{"formula": "triclinic Pb₂K₆O₅", "sg": "P1̄, no. 2", "case": "(122̄)-oriented surface, outermost layer O, subsurface K₆Pb₂O₄", "xc": "r²SCAN", "filled surface states above valence top [eV]": 0.81, "empty surface states below conduction bottom [eV]": 1.21, "tensile surface stress averaged over directions [N/m]": 0.4}
{"formula": "4H-SiC", "sg": "P63mc", "case": "C on Si's site, site 2a at 0 0 0, in the growth that favours it most", "xc": "r2SCAN with HSE06 band edges", "formation energy with Fermi level at valence band top (charge 0) [eV]": 3.27}
{"formula": "3R-CuLaO₂", "case": "Cu-site Co (Co_Cu), Δμ at the growth limit of lowest defect ΔH_f", "xc": "r2SCAN with HSE06 band edges", "formation energy with Fermi level at valence band top (charge +1) [eV]": 0.04, "formation energy with Fermi level at valence band top (charge 0) [eV]": 1.29, "formation energy with Fermi level at valence band top (charge -1) [eV]": 5.14, "formation energy with Fermi level at valence band top (charge -2) [eV]": 8.49, "formation energy with Fermi level at valence band top (charge -3) [eV]": 12.60}
{"formula": "tetragonal BeCu₂SiTe₄", "sg": "I4̄2m, no. 121", "case": "(102)-oriented surface, outermost layer BeCu2SiTe4, subsurface BeCu2SiTe4, from the bulk band edges", "xc": "HSE", "electron affinity [eV]": 4.3}
{"formula": "monoclinic Ag₂SeO₃", "sg": "P2₁/c, no. 14", "case": "native O interstitial (Oᵢ)", "xc": "HSE", "remark": "further charges may be stable", "transition level above valence band (0/-2) [eV]": 2.72, "transition level below conduction band (0/-2) [eV]": 0.63}
{"formula": "trigonal In₃Y₉N₂", "sg": "P3̄m1, no. 164", "case": "(0001)-oriented surface, outermost layer Y₃In, subsurface N, Y₃In and N", "xc": "r²SCAN", "work function [eV]": 3.6}
{"formula": "trigonal BaGeTeO₆", "sg": "P312, no. 149", "case": "Te-site Cr (Cr_Te)", "xc": "r2SCAN with HSE06 band edges", "transition level above valence band (-1/-2) [eV]": 3.90, "transition level below conduction band (-1/-2) [eV]": 1.12, "transition level above valence band (-2/-4) [eV]": 4.79, "transition level below conduction band (-2/-4) [eV]": 0.23}
{"formula": "hexagonal Ga₂Nd", "sg": "P6/mmm, no. 191", "case": "(101̄0)-oriented surface, outermost layer half a layer of Nd, subsurface Ga", "xc": "r²SCAN", "outer atoms move out from slab middle (Nd) [Å]": -0.14}
{"formula": "tetragonal W₇Ta", "sg": "P4/mmm, no. 123", "case": "(001)-oriented surface, outermost layer TaW, subsurface 2 W", "xc": "r²SCAN", "work function [eV]": 4.0}
{"formula": "TiAu", "sg": "P4/mmm", "case": "(001) surface, ending in half a plane of Au over Ti", "xc": "r²SCAN", "moment within spheres of topmost atoms (Ti) [μB]": 0.92}
{"formula": "monoclinic HfO₂", "sg": "P2₁/c, no. 14", "case": "Y–Ca defect pair (Y_Hf–Ca_Hf)", "xc": "HSE", "binding energy (positive if they attract) (Ca_Hf(-2) + Y_Hf(-1) → Ca_Hf–Y_Hf(-3)) [eV]": -0.38}
{"formula": "trigonal Pb₂Ag₅O₆", "sg": "P3̄1m, no. 162", "case": "(0001)-oriented surface, outermost layer half a layer of Pb, subsurface 3 O", "xc": "r²SCAN", "surface energy [J/m2]": 1.0}